Calculated properties

At the r2SCAN + transition-state theory level, amorphous SnO2 containing an H_i defect (156-atom sample no. 4) (remark: a learned potential made the glass; the activation energy is too high, to judge by measurements on In-Ga-Zn oxides) shows a log D (base 10, D in cm²/s) for the +1 charge state at 100 °C of -17.8, a log D (base 10, D in cm²/s) for the +1 charge state at 200 °C of -14.3, a log D (base 10, D in cm²/s) for the +1 charge state at 300 °C of -12.0 and a log D (base 10, D in cm²/s) for the +1 charge state at 400 °C of -10.5.
At the HISS + transition-state theory with r2SCAN prefactors level, H_i in a-In-Sn-Zn-O (In:Sn:Zn = 4:1:1) (mean over samples) (remark: a learned potential made the glass; the activation energy is too high, to judge by measurements on In-Ga-Zn oxides) shows a log D (base 10, D in cm²/s) at 100 °C with EF pinned at the CBM and trapping in the -1 charge state of -19.3, a log D (base 10, D in cm²/s) at 200 °C with EF pinned at the CBM and trapping in the -1 charge state of -15.4, a log D (base 10, D in cm²/s) at 300 °C with EF pinned at the CBM and trapping in the -1 charge state of -12.9 and a log D (base 10, D in cm²/s) at 400 °C with EF pinned at the CBM and trapping in the -1 charge state of -11.1.
At the HSE06 (relaxed in HSE06) + transition-state theory with r2SCAN prefactors level, H_i in low-density a-InGaZnO4 (ρ = 5.53 g/cm³) (168-atom sample no. 4) (remark: a learned potential made the glass; the activation energy is too high, to judge by measurements; corrected for the glass's own relaxation) shows a log D (base 10, D in cm²/s) for the +1 charge state at 100 °C of -19.2.
At the HSE06 (relaxed in HSE06) + transition-state theory with r2SCAN prefactors level, interstitial H in amorphous In-Mg-O with an In/Mg atomic ratio of 5/1 (145-atom sample no. 6) (remark: a learned potential made the glass; the activation energy is too high, to judge by measurements on In-Ga-Zn oxides) shows a log D (base 10, D in cm²/s) for the +1 charge state at 100 °C of -21.9, a log D (base 10, D in cm²/s) for the +1 charge state at 200 °C of -17.5, a log D (base 10, D in cm²/s) for the +1 charge state at 300 °C of -14.7 and a log D (base 10, D in cm²/s) for the +1 charge state at 400 °C of -12.7.
At the HISS + transition-state theory with r2SCAN prefactors level, an O vacancy in amorphous In-Ga oxide (In:Ga = 1:2) (mean over samples) (remark: a learned potential made the glass; not checked against measurements) shows a log D (base 10, D in cm²/s) for the +2 charge state at 100 °C of -25.2, a log D (base 10, D in cm²/s) for the +2 charge state at 200 °C of -20.0, a log D (base 10, D in cm²/s) for the +2 charge state at 300 °C of -16.6 and a log D (base 10, D in cm²/s) for the +2 charge state at 400 °C of -14.2.